Calculated properties

Pt2Cu3 (C2/m); DFT (r2SCAN); mean atomic volume 13.2 Å³/atom
Li₂Sc₂Se₆Zr (C2/m); DFT (r2SCAN); energy offset between the first and second valence bands 0.00 eV